Mo monomer on a monolayer of Pd strained pseudomorphically to Cu(100) | r2SCAN+rVV10 (remark: not checked against measurements; the adatom is metastable, as it's lower once it enters or rearranges the surface; the adatom is partly embedded, or the surface buckles under it; probably depends on the cell's size; functionals disagree on its spin; the added element's arrangement is assumed) | hopping diffusion barrier in the easiest direction: 0.469 eV | barrier for exchange with a surface atom: 0.500 eV